At the HSE06 level, Ga$_{\mathrm{Si}}$–Si$_{\mathrm{C}}$ in 4H-SiC (in its lowest form at each charge) (remark: the pair may not be bound; not checked against measurements) shows a transition level above the valence band top at a hydrostatic volume change of -1.5% (0/-1) of 1.522 eV, a transition level above the valence band top at a hydrostatic volume change of +1.5% (0/-1) of 1.465 eV, a transition level above the valence band top at -2% biaxial strain in the (001) plane (0/-1) of 1.569 eV, a transition level above the valence band top at +2% biaxial strain in the (001) plane (0/-1) of 1.284 eV, a transition level above the valence band top at -1% strain under uniaxial stress along [100] in the most favourable orientation (0/-1) of 1.485 eV and a transition level above the valence band top at +1% strain under uniaxial stress along [100] in the most favourable orientation (0/-1) of 1.476 eV.
According to r²SCAN+rVV10, the band of the Hf-O stretch of OH bonded to Hf (one mode per cell) at the reacting site after the step (O)2HfCl2* + H2O → (O)2HfCl(OH)* + HCl (earlier: HfCl4 binds at O-H and loses Cl as HCl, then the grafted group loses Cl as HCl to another O-H) on a-SiO$_2$ (4.1 OH/nm²) (1.5 nm² cell) (remark: such values missed their lab check in r2SCAN+rVV10; one small patch, and a learned potential made the glass; the product may have lower forms; less sure, as it couples to atoms that were held) has a harmonic wavenumber of 724 cm-1 and a harmonic wavenumber with D in place of H of 701 cm-1.
At the r²SCAN level, a Nb$_{\mathrm{Zr}}$ center in monoclinic ZrO$_2$ in No. 14 (net spin 0 μB at charge +1 and 1 μB at charge 0) (remark: the host also self-traps holes; such barriers missed their lab check, and real ones can be far lower) shows a classical capture barrier from the configuration-coordinate curves (hole capture at charge 0) of 1.94 eV and a Marcus capture barrier (hole capture at charge 0) of 1.93 eV.
According to RPBE ΔSCF on r²SCAN+rVV10 geometries, a surface Mo atom (bonded to H and 10 Mo, and to Al of the adsorbate; level with the adsorbate-free surface's top heavy atom) beside the adsorbed product of the step AlHMe2 → AlMe2* + H* on bare Mo(110) (coverage 0.89 per nm²) (remark: its lab check passed, but had no case like this; the product may have lower forms) has a core-level Mo 3d5/2 binding energy (from the Fermi level, calibrated to one measured line) of 227.60 eV and a core-level Mo 3d5/2 binding-energy shift (relative to the substrate's own line) of -0.29 eV.